Calculations on Rh on C's site in C in Fd-3m (in its lowest form at each charge) with HSE06 (remark: the spin is unsure) yield a relaxation volume for q = -1, E_F at the VBM of 12.6 Å³, a defect relaxation volume in charge state -1 at E_F = E_CBM of 11.8 Å³, a min. slope of formation energy vs. (001) biaxial tensile strain across orientational variants of the defect, q = -1, E_F = VBM of -796 meV/%, an upper bound over defect orientations of the formation energy change per unit tensile biaxial strain in the (001) plane, charge -1, Fermi level at VBM of -580 meV/%, a minimum ∂E_form/∂ε over orientations, uniaxial tension along [110] with lateral relaxation, charge state -1, Fermi level at E_v of -563 meV/% and a strain coefficient of the formation energy (tension positive) for uniaxial loading along [110] with free lateral relaxation, most positive over orientations, charge -1, Fermi level at E_V of -225 meV/%.